- MgRh4Sn6 [I-42m, tetragonal]: r2SCAN plasma frequency ω_p 3.00 eV, RMS Fermi velocity 5.40 ×10⁵ m/s, product of resistivity and mean free path 33.1 ×10⁻¹⁶ Ω m², minimum plasma energy ħω_p 2.19 eV, largest principal plasma frequency 3.33 eV, product of bulk resistivity and mean free path (ρ_0λ) along the optimal axis 27.7 ×10⁻¹⁶ Ω m²
- Ba2Cu2O3 [C2/m, monoclinic]: HSE06 calculated bandgap energy 3.53 eV
- K2Be2AmF8 [R-3m, rhombohedral]: r2SCAN calculated minimum vertical gap between the valence and conduction bands 0.88 eV, calculated SOC-corrected band gap 0.35 eV
- Sr3In2Ga4 [C2/m, monoclinic]: r2SCAN C46 -7.3 GPa
- SrCa4O5 [C2/m, monoclinic]: r2SCAN nearest-neighbour Ca–O distance 2.35 Å, nearest-neighbour Sr–O distance 2.50 Å
- ZnIn8Bi2 [Immm, orthorhombic]: r2SCAN density of states at the Fermi level with spin-orbit coupling 0.45 per eV per atom
- Sr2ZnMoO6 [I4/m, tetragonal]: r2SCAN mean Bader basin volume V_Bader of Sr 15.8 Å^3, mean Bader basin volume V_Bader of Zn 8.3 Å^3, mean Bader basin volume V_Bader of Mo 8.2 Å^3, mean Bader basin volume V_Bader of O 12.6 Å^3
- W2OF8 [P1, triclinic]: r²SCAN+U+rVV10 shear modulus of elasticity 15.8 GPa, Young's modulus E 39.7 GPa, Poisson coefficient 0.25, theoretical density 6.12 g/cc, bulk modulus B 21.2 GPa, Ranganathan–Ostoja-Starzewski anisotropy index 3.2